Relaxed structures from a DFT study of a regular N atom near the interface of Si3N4 on Si(001)

They can include metastable forms and reference structures, such as a clean host or a free molecule. Learned potentials proposed many of the starting structures, and made any amorphous part.

A reaction's end (H19N72Si163, charge +1), relaxed in HSE06:
254
Lattice="11.5491 0 0 0 11.5491 0 0.5542 0.4135 28.1478" pbc="T T T"
N 6.872 3.544 0.035
N 11.412 5.006 0.101
Si 6.57 8.959 0.06
N 6.544 10.644 0.145
H 0.132 5.96 0.3
N 4.049 3.951 0.464
N 4.15 0.217 0.569
Si 9.732 0.443 0.843
Si 9.931 4.55 0.979
Si 9.739 8.462 0.978
Si 2.495 3.465 1.141
Si 5.646 3.813 1.217
Si 2.543 11.517 1.237
Si 2.818 7.725 1.342
Si 5.62 11.422 1.439
Si 5.212 7.832 1.557
Si 9.965 2.373 2.233
Si 2.134 5.66 2.347
Si 9.78 6.381 2.377
Si 5.895 5.811 2.519
Si 9.638 10.192 2.497
Si 5.985 1.93 2.585
Si 2.17 9.639 2.584
Si 2.265 1.808 2.699
Si 5.716 9.677 2.941
Si 8.032 2.161 3.733
Si 0.195 6.054 3.706
Si 0.203 2.15 3.795
Si 7.883 6.053 3.778
Si 0.109 9.884 3.78
Si 3.97 5.774 3.89
Si 7.826 9.849 3.962
Si 4.138 1.931 4.061
Si 3.839 9.735 4.232
Si 0.184 4.11 5.116
Si 7.931 4.08 5.122
Si 0.17 7.924 5.148
Si 0.167 0.227 5.202
Si 7.895 0.271 5.234
Si 7.856 7.886 5.249
Si 4.047 3.93 5.305
Si 3.949 7.698 5.323
Si 4.007 0.124 5.501
Si 9.829 4.059 6.522
Si 9.811 0.18 6.608
Si 2.063 4.033 6.568
Si 6.02 4.032 6.563
Si 2.022 7.846 6.619
Si 5.931 7.838 6.603
Si 9.812 7.86 6.559
Si 2.014 0.204 6.695
Si 6.014 0.186 6.691
Si 9.812 2.152 7.921
Si 9.812 5.949 7.941
Si 5.978 2.148 7.984
Si 2.039 2.155 7.99
Si 2.053 5.932 7.965
Si 5.967 5.931 7.962
Si 2.067 9.768 7.979
Si 5.972 9.755 7.978
Si 9.806 9.768 7.956
Si 4.008 2.155 9.297
Si 7.909 2.151 9.321
Si 7.886 5.948 9.316
Si 11.71 5.933 9.342
Si 4.008 5.957 9.288
Si 7.884 9.738 9.344
Si 4.019 9.774 9.308
Si 11.686 2.152 9.353
Si 11.716 9.745 9.356
Si 4.016 0.185 10.595
Si 7.89 0.183 10.604
Si 11.714 0.176 10.627
Si 3.998 4.071 10.682
Si 7.88 4.066 10.718
Si 11.714 4.061 10.745
Si 4.014 7.846 10.701
Si 7.87 7.818 10.743
Si 11.725 7.817 10.75
Si 5.948 0.222 11.922
Si 2.102 0.204 11.956
Si 5.913 4.085 12.045
Si 9.797 11.671 11.968
Si 2.11 4.079 12.097
Si 9.796 4.072 12.094
Si 2.118 7.829 12.122
Si 5.916 7.827 12.103
Si 9.794 7.783 12.11
Si 5.881 2.125 13.312
Si 9.805 2.058 13.267
Si 2.072 9.855 13.328
Si 5.975 9.87 13.278
Si 2.144 2.101 13.351
Si 9.793 9.758 13.355
Si 2.139 5.929 13.6
Si 5.88 5.911 13.561
Si 9.8 5.918 13.596
Si 7.853 2.019 14.527
Si 11.727 2.022 14.592
Si 4.044 10.019 14.57
Si 7.861 9.739 14.679
Si 11.707 9.777 14.711
Si 4.023 2.187 14.787
Si 7.81 5.845 14.922
Si 11.762 5.924 14.986
Si 4.023 5.92 15.113
Si 7.848 11.721 15.924
Si 4.116 8.216 15.97
Si 11.645 11.724 16.016
Si 4.012 0.276 16.125
Si 7.866 3.738 16.077
Si 11.719 3.789 16.096
Si 7.769 7.868 16.146
Si 11.842 7.978 16.242
Si 3.994 3.8 16.565
H 9.62 9.806 17.132
Si 9.688 0.678 17.274
Si 9.798 3.148 17.278
Si 9.744 8.312 17.295
Si 2.355 8.682 17.394
Si 6.027 11.699 17.385
Si 1.991 11.786 17.397
Si 5.902 8.531 17.461
Si 6.169 3.21 17.64
Si 1.81 3.304 17.729
N 6.077 10.131 18.174
N 2.111 10.246 18.259
N 6.276 1.549 18.456
N 1.628 1.638 18.478
N 2.768 7.436 18.55
N 5.649 7.377 18.738
H 6.367 6.66 18.785
N 9.809 3.988 18.87
N 6.652 4.328 18.943
N 1.341 4.52 18.941
H 11.581 7.193 18.894
H 6.819 10.092 18.88
N 4.021 5.1 19.437
Si 4.176 6.834 19.404
N 11.14 9.883 19.441
Si 9.94 11.147 19.384
Si 1.355 7.334 19.536
Si 9.838 8.706 19.601
Si 8.23 4.06 19.662
Si 11.335 4.24 19.75
Si 1.252 10.147 19.787
Si 0.788 1.362 20.037
N 8.762 10.065 20.109
N 10.679 0.857 20.222
Si 6.418 1.695 20.207
Si 5.376 4.303 20.184
Si 2.474 4.896 20.258
H 10.06 1.643 20.383
N 7.83 2.618 20.612
N 1.634 8.731 20.554
N 5.111 2.709 20.703
N 0.507 2.918 20.652
N 1.743 6.331 20.816
N 1.599 11.535 20.808
H 3.988 10.213 20.899
N 9.307 7.756 20.984
N 8.396 5.043 21.08
H 6.112 8.651 21.056
N 4.157 7.171 21.183
N 10.953 5.058 21.264
N 6.003 0.573 21.509
Si 2.578 7.716 21.525
H 6.525 5.788 21.597
Si 8.346 9.2 21.561
N 5.786 5.101 21.663
Si 9.599 6.14 21.671
N 6.624 9.226 21.722
N 3.095 4.379 21.811
N 3.996 10.406 21.9
Si 11.254 3.482 22.034
Si 8.309 3.584 21.983
Si 4.893 1.801 22.152
Si 4.288 5.702 22.201
Si 2.659 11.485 22.223
Si 5.71 10.583 22.276
N 3.181 1.581 22.368
N 9.791 2.766 22.375
H 11.604 8.721 22.436
Si 2.51 3.114 22.829
H 11.061 11.577 22.775
N 11.318 7.974 23.054
N 2.417 8.082 23.113
N 0.827 3.048 23.212
N 8.956 9.531 23.211
N 9.286 6.416 23.409
N 8.008 3.8 23.701
N 5.449 2.037 23.818
Si 9.823 8.071 23.808
N 2.096 10.849 23.806
N 10.899 11.522 23.78
N 8.232 0.934 23.857
Si 9.124 2.417 23.897
N 4.224 5.947 23.91
Si 1.115 7.44 23.94
N 6.078 10.822 23.994
N 1.365 5.802 24.118
Si 9.235 11.072 24.053
H 4.438 7.933 24.221
Si 2.677 9.262 24.296
Si 6.589 0.884 24.428
N 3.08 3.527 24.377
Si 8.399 5.318 24.472
H 0.607 5.285 24.551
Si 2.837 5.205 24.748
N 4.308 8.831 24.677
Si 12.003 2.75 24.834
Si 0.801 11.545 24.766
N 7.051 6.292 24.887
Si 5.496 5.643 25.012
N 10.293 2.502 25.069
Si 4.468 2.799 25.066
N 1.413 8.471 25.321
Si 5.56 9.778 25.267
N 1.3 1.48 25.528
N 10.107 8.39 25.541
N 5.235 4.145 25.789
N 11.955 4.078 25.906
N 8.949 10.849 25.881
N 9.123 4.878 26.003
N 11.798 10.747 26.145
N 6.587 0.973 26.18
Si 10.315 3.717 26.248
H 9.914 11.088 26.194
N 3.938 1.716 26.302
N 7.018 8.863 26.254
Si 11.671 9.042 26.259
Si 6.779 7.077 26.432
Si 8.817 9.145 26.363
N 2.821 5.341 26.49
N 4.767 10.558 26.526
N 5.202 6.529 26.558
Si 2.32 1.713 26.932
Si 5.031 0.614 27.003
H 4.057 10.008 26.988
Si 7.959 0.428 27.098
Si 4.447 5.072 27.071
Si 1.43 4.565 27.161
H 10.248 3.24 27.63
Si 8.599 5.085 27.672
N 7.814 6.593 27.666
Si 12.013 11.076 27.846
N 9.092 1.286 27.884
N 2.083 3.172 27.928
N 11.615 9.255 28.018
N 2.048 11.868 27.975
H 7.762 2.994 28.14
H 8.357 7.304 28.134
H 3.002 8.326 28.058
N 8.856 9.017 28.064
